DFT results

We ran r2SCAN on r2SCAN+rVV10 geometries on a surface Ge atom (bonded to 2 Si and Ge, and to S of the adsorbate; 0.5 Å below the adsorbate-free surface's top heavy atom) beside reacted SF6 (split into F3S (on Ge), F (on Ge) and 2 × F (on Si)) on (100)-oriented Si0.5Ge0.5 with a bare surface (tilted dimers, p(2×2) superstructure) (adsorbed at an areal density of 0.82/nm²) (remark: one random arrangement of the alloy; other products may be lower) and found that its ground-state Bader charge of Ge is 0.09 e and its Bader atomic charge q(Ge) in the core-hole final state, hole charge counted is -0.37 e.